r2SCAN+rVV10 with HSE06 band edges predicts that L10 MnPt(001)/tetragonal AgLaOS(001) (remark: this method failed a lab check: a barrier's change between two metals on one substrate) has an electron barrier height of 1.76 eV and a hole barrier height of 0.636 eV.
r2SCAN+rVV10 predicts that a film of hexagonal TaSi2(0001) on tetragonal CuAl2(110) has a work of separation of 3.50 J m⁻², a minimum interfacial distance of 2.46 angstrom and a work function difference (TaSi2 minus CuAl2) of -0.124 eV.
r2SCAN with HSE06 band edges gives Nb on Si(110) (remark: this method failed a lab check: a barrier's change between two contacts on one III–V crystal; this method failed a lab check: a barrier's change between two nitrides or other such compounds on Si or Ge) an electron barrier height of 0.323 eV and a hole barrier height of 0.796 eV. When Nb on Si is measured, the Schottky barrier for electrons is 0.58 eV (1e+16 carriers per cm³, n-type, no sputter cleaning before Nb deposition) and the Schottky barrier for holes is 0.41 eV (p-type Si).
r2SCAN+rVV10 predicts that P42/mnm SnO2(100) on P4/nmm LiOH(001) has a work of separation of 0.250 J m⁻², a minimum interfacial distance of 1.89 angstrom and an interface dipole of 1.01 eV.
r2SCAN+rVV10 gives a film of fcc Al(110) on tetragonal AgGaS2(101) a minimum interfacial distance of 2.29 angstrom and an interface dipole of -0.551 eV.
r2SCAN+rVV10 with HSE06 band edges predicts that a tetragonal La2Pd2O5(111)/orthorhombic GeSe(100) junction has a VBM of La2Pd2O5 relative to GeSe of -1.44 eV and a CBM of La2Pd2O5 relative to GeSe of 0.0859 eV.
r2SCAN+rVV10 gives a film of tetragonal Si3Ge(112) [diamond structure (110)] on skutterudite IrSb3(110) a minimum interfacial distance of 2.37 angstrom.
r2SCAN+rVV10 with HSE06 band edges predicts that monolayer WSe2 stacked on monolayer Sb2Te3 (remark: this method failed a lab check: barrier for holes) has a VBM of Sb2Te3 relative to WSe2 of 0.0903 eV.
r2SCAN+rVV10 gives a film of rhombohedral Sr3P2O8(0001) on hexagonal BeO(0001)A a work of separation of 2.37 J m⁻², a minimum interfacial distance of 1.87 angstrom and an interface dipole of -3.18 eV.
HSE06+SOC predicts that Al0.6875Ga0.3125As/Al0.625Ga0.375As0.6875P0.3125 on AlAs0.6875P0.3125(001) has a CBM of Al0.625Ga0.375As0.6875P0.3125 relative to Al0.6875Ga0.3125As of -0.0253 eV, a VBM of Al0.6875Ga0.3125As relative to Al0.625Ga0.375As0.6875P0.3125 of 0.136 eV, a theoretical bandgap of Al0.6875Ga0.3125As of 1.88 eV and a theoretical bandgap of Al0.625Ga0.375As0.6875P0.3125 of 1.99 eV.
r2SCAN+rVV10 gives a film of δ-Ni2Si(001) on SiC(110) [F-43m] (remark: this method failed a lab check: work of separation) a work of separation of 3.25 J m⁻².
r2SCAN+rVV10 predicts that a film of α2-Ti3Al(0001) on tetragonal MoO2(101) has a work of separation of 4.65 J m⁻² and a minimum interfacial distance of 2.02 angstrom.